{"formula": "4H-silicon carbide", "case": "F interstitial defect complexed with Si-site vanadium, 4H polytype, charge -1, spin 1/2, on the hexagonal site of Si, about Cs symmetry, nucleus: Si with 4 C at 1.85 to 1.90 Å, 3.1 Å from the atom with the most spin, mean of 2 alike", "xc": "r2SCAN on HSE06 geometries", "remark": "the isotropic part lacks core polarization", "²⁹Si Fermi contact term [MHz]": -30.0, "A_dip(²⁹Si) (A∥ = A_iso + 2A_dip) [MHz]": -1.72}
{"formula": "silicon (Si)", "case": "F interstitial defect complexed with Se at a substitutional site, charge 0, spin 1/2, about Cs symmetry, nucleus: Si with 4 Si at 2.36 to 2.37 Å, 5.83 Å from the atom with the most spin, mean of 6 alike", "xc": "r2SCAN on HSE06 geometries", "remark": "probably depends on the cell's size; sensitive to the k-mesh; the isotropic part lacks core polarization", "²⁹Si Fermi contact term [MHz]": -18.7, "A_dip(²⁹Si) (A∥ = A_iso + 2A_dip) [MHz]": -0.29}